{"formula": "NaSnP", "sg": "P63mc", "case": "(11-20) surface, 9.8 Å film", "xc": "r2SCAN", "specific surface energy [J m⁻²]": 0.71}